r²SCAN gives ScWFe4 [F-43m] an average Bader charge of Sc of 1.53 e, an average Bader charge of W of -0.15 e and an average Bader charge of Fe of -0.35 e.
r2SCAN+rVV10 predicts that Ag2Br3Cl [Pm] has an average Bader charge of Ag of 0.68 e, an average Bader charge of Br of -0.30 e and an average Bader charge of Cl of -0.46 e.
r²SCAN predicts that Ba5As2O12S2 [Pm] has an average Bader charge of Ba of 1.63 e, an average Bader charge of As of 2.77 e, an average Bader charge of S of 1.32 e and an average Bader charge of O of -1.36 e.
r²SCAN gives Ir2LaGeAs [P4/nmm] an average Bader charge of La of 1.64 e, an average Bader charge of Ir of -0.91 e, an average Bader charge of Ge of 0.25 e and an average Bader charge of As of -0.07 e.
r2SCAN+U gives PuURbO6 [C2/m] an average Bader charge of Rb of 0.93 e, an average Bader charge of U of 3.05 e, an average Bader charge of Pu of 2.67 e and an average Bader charge of O of -1.11 e.
r²SCAN predicts that Al3Cu2Ba [P6/mmm] has an average Bader charge of Ba of 1.10 e, an average Bader charge of Cu of -1.11 e and an average Bader charge of Al of 0.38 e.
r²SCAN gives In3RhY2 [Pmm2] an average Bader charge of Y of 1.63 e, an average Bader charge of Rh of -1.44 e and an average Bader charge of In of -0.61 e.
r²SCAN gives IrRhLa2 [P21/m] an average Bader charge of La of 1.35 e, an average Bader charge of Rh of -1.16 e and an average Bader charge of Ir of -1.54 e.
r²SCAN predicts that Y6PSe3S2 [C2/m] has an average Bader charge of Y of 1.73 e, an average Bader charge of P of -2.26 e, an average Bader charge of Se of -1.54 e and an average Bader charge of S of -1.74 e.
r²SCAN gives Rh5IrS8 [F-43m] an average Bader charge of Rh of 0.53 e, an average Bader charge of Ir of 0.38 e and an average Bader charge of S of -0.38 e.
r²SCAN gives MgGd2Na2Si4O12F2 [P21/c] an average Bader charge of Na of 0.90 e, an average Bader charge of Gd of 2.25 e, an average Bader charge of Mg of 1.77 e, an average Bader charge of Si of 3.32 e, an average Bader charge of O of -1.64 e and an average Bader charge of F of -0.86 e.
r2SCAN+rVV10 predicts that BaMgBi3 [Pbcm] has an average Bader charge of Ba of 1.24 e, an average Bader charge of Mg of 1.51 e and an average Bader charge of Bi of -0.92 e.